formula	case	method	remark	stable charge across the gap of amorphous InGa3Zn2O8 [e]
carbon substituting for oxygen near the interface of amorphous HfO₂ on amorphous InGa₃Zn₂O₈	0.1 Å from interface 1 on the amorphous HfO₂ side	DFT-r2SCAN	one site in one model; shallow levels aren't counted; includes a wider rearrangement of the stack	6